At the AK13 level, Bi₃AsSe₆ (R3m, #160) (+1% equibiaxial strain in (0001)) shows a calculated band gap of 0.63 eV.

At the GGA-PBEsol level, SnPb₃O₆ (R3̄, #148) (under an applied pressure of 6 GPa) (remark: without LO-TO splitting) shows a top zone-centre optical mode of 692 cm-1.

At the r²SCAN level, HfPt2Au (I4/mmm) (+1% biaxial strain in the (001) plane) (remark: without LO-TO splitting) shows a top zone-centre optical mode of 147 cm-1.

At the GGA-PBEsol level, body-centered tetragonal In (+3% equibiaxial strain in (100)) (remark: doubtful) shows an E_strained − E_unstrained of 11.04 meV per atom.